{"compound": "acid dissociation [GeF(OH)3(H2O)] ⇌ [GeF(OH)4]⁻ + H⁺ in water", "method": "ωB97M-V/SMD//B3LYP-D4 with 12 explicit outer waters", "remark": "this method missed its lab check; the method's mean absolute error on like measurements is 1.6 log units", "acid dissociation constant (pKa) at 25 °C": 5.7, "standard reaction Gibbs energy at 25 °C [kJ/mol]": 32.5}
{"compound": "acid dissociation [Ta(C3H2O4)(OH)3(H2O)] ⇌ [TaO(C3H2O4)(OH)2(H2O)]⁻ + H⁺ in water", "system": "ligand, in any protonation state: malonate", "method": "PBE0-D3(BJ)/SMD//B3LYP-D4 with no outer waters and a literature proton hydration energy", "remark": "the same calculation in ωB97M-V/SMD missed its lab check; the method's mean absolute error on like measurements is 4.1 log units", "acid dissociation constant (pKa) at 25 °C": 3.6}
{"compound": "the aqueous equilibrium C6H7O7⁻ ⇌ C6H6O7²⁻ + H⁺", "system": "ligand, in any protonation state: citrate", "method": "ωB97M-V/SMD//B3LYP-D4 with no outer waters and a literature proton hydration energy", "remark": "this method missed its lab check; the method's mean absolute error on like measurements is 3.0 log units", "acid dissociation constant (pKa) at 25 °C": 3.2, "standard reaction Gibbs energy at 25 °C [kJ/mol]": 18.3}
{"compound": "acid dissociation [NbOCl(OH)2(H2O)2] ⇌ [NbOCl(OH)3(H2O)]⁻ + H⁺ in water", "method": "DLPNO-CCSD(T)/CBS//B3LYP-D4 plus ωB97M-V/SMD solvation with no outer waters and a literature proton hydration energy", "remark": "the same calculation in ωB97M-V/SMD missed its lab check; the method's mean absolute error on like measurements is 4.4 log units", "acid dissociation constant (pKa) at 25 °C": 6.1}